DFT results

Crystal, Space group, Theory, Result
CaMgLa2O5, Immm, HSE06, calculated bandgap energy 4.20 eV
Ba2PbRu3O9, R-3m, r2SCAN, theoretical density 7.603 g/cm3; mean nearest-neighbour (NN) spacing 2.159 Å; a-axis length 5.708 Å; c-axis length 21.57 Å; mean distance d_avg of the 12 nearest atoms from the Pb site 2.878 Å